{"formula": "polar orthorhombic (Pca21) ZrO2 with Cr on 18.8% of the cation sites and compensating vacancies on 4.69% of the O sites", "case": "stress-free, one quasi-random Zr26Cr6O61 cell", "xc": "r2SCAN+rVV10", "remark": "the polar phase is strongly distorted", "mean Bader charge of Cr [e]": 1.87, "mean Bader charge of Zr [e]": 2.68, "mean Bader charge of O [e]": -1.32}